[RPBE] C atom occupying a grain-boundary interstice in hcp Ru, asymmetric 64° boundary, (8 -9 1 12)/(3 2 -5 -18), site ranked 89 of 106 by stability with a machine-learned interatomic potential (1 = most stable), 0.8 solute atoms/nm² (remark: not checked against measurements): segregation energy from its most stable site in bulk Ru (negative if bound) = 0.37 eV